Formula, Symmetry, Case, Theory, Remark, Result
monoclinic HfO₂, No. 14, "(Fᵢ + F_O) complex, charge -1, spin 1/2, on the O site with 3 Hf at a mean 2.08 Å, about C1 symmetry, nucleus: O with 4 Hf at 2.12 to 2.30 Å, 2.12 Å from the atom with the most spin", HSE06, -, isotropic ¹⁷O hyperfine coupling a -2.89 MHz; axial ¹⁷O hyperfine coupling b (A∥ = a + 2b) -5.57 MHz; quadrupole coupling eQVzz/h of ¹⁷O 0.29 MHz; field-gradient asymmetry η 0.63; net spin on the atom (in its Voronoi cell) 0.078 electrons; net p spin on the atom (in its PAW sphere) 0.016 electrons
alpha-quartz SiO2, P3221, "Sn on Si's site next to a vacancy of O, charge -1, spin 1/2, about C1 symmetry, nucleus: O with 2 Si at 1.60 to 1.64 Å, 3.5 Å from the atom with the most spin", PBEsol on HSE06 geometries, -, isotropic ¹⁷O hyperfine coupling a -35.9 MHz; axial ¹⁷O hyperfine coupling b (A∥ = a + 2b) -2.21 MHz; quadrupole coupling eQVzz/h of ¹⁷O -5.13 MHz; net spin on the atom (in its Voronoi cell) 0.016 electrons
alpha-Al₂O₃, -, "(v_Al + Mg_Al) complex, charge -1, spin 1/2, about C1 symmetry, nucleus: O with 3 Al at 1.82 to 1.94 Å and 1 Mg at 1.94 Å, 2.69 Å from the atom with the most spin", r2SCAN on HSE06 geometries, the ground state is unsure; in a test radical the isotropic part was over 25% off the all-electron value, isotropic ¹⁷O hyperfine coupling a -4.04 MHz; axial ¹⁷O hyperfine coupling b (A∥ = a + 2b) -4.16 MHz